{"formula": "B₂H₆ on aminated monoclinic-phase HfO₂(001), 3.8 μ₂-NH₂ and 3.8 μ₂-OH per nm²", "case": "coverage 0.95 per nm², intact", "xc": "r²SCAN+rVV10", "remark": "the surface is metastable, as it has a lower form", "shortest adsorbate–surface H–Hf distance [Å]": 2.66, "largest B-H bond length change, adsorbed minus free molecule [Å]": 0.007}